Simulation summary

[one-shot HSE06 on r2SCAN+rVV10 orbitals and geometries] a free-standing (111) film of 2 cation layers cut from polar orthorhombic (Pca21) Hf0.5Zr0.5O2, polar axis c, Hf and Zr in alternate planes, 1×2 cell, with 1 × (O²⁻ added on the positive face and O²⁻ taken off on the negative face) per 91 Å² cell (remark: not checked against measurements; it may have no barrier to the lower form; only metastable; the k-mesh can miss a band edge): E_vac − E_CBM(bulk) at the positive polar face = 2.34 eV, bulk-based EA of the negatively polarized surface = 1.92 eV
[one-shot HSE06 on r2SCAN+rVV10 orbitals and geometries] free-standing wz-AlN(10-10) (bulk space group P6_3mc, thickness of 6 cation layers), 3 adsorbed H2O per face in a 2×1 cell (31 Å²) (remark: not checked against measurements; some molecules are loosely bound and turn easily; sensitive to the arrangement of H; the k-mesh can miss a band edge): electron affinity from the bulk CBM, averaged over both surfaces = 1.42 eV
[HSE06 on r2SCAN+rVV10 geometries] free-standing (100) slab of monoclinic (P21/c) ZrO2 with 6 cation layers, equilibrium in-plane lattice, per-area values based on the as-cut area, adsorbate-free (remark: not checked against measurements; the k-mesh can miss a band edge): electron affinity from the bulk CBM, averaged over both surfaces = 3.31 eV
[r2SCAN+rVV10] unsupported (010) nanosheet comprising 6 cationic layers of orthorhombic Pca21-HfO2, bulk P along [001], HF surface density of 2 per 26 Å² on each of the two faces (remark: not checked against measurements; sensitive to the arrangement of H; the k-mesh can miss a band edge): electron affinity from the bulk CBM, averaged over both surfaces = 2.88 eV